1. aqueous [In(HCO3)(OH)(H2O)4]⁺, octahedral, singlet, ligand bound by 1 O, protonated at O; ligand, in any protonation state: carbonate: B3LYP-D4/C-PCM with no outer waters bond length from In to the ligand's O 2.159 Å, bond length from In to hydroxide 2.049 Å, shortest bond length from In to water 2.241 Å, longest bond length from In to water 2.272 Å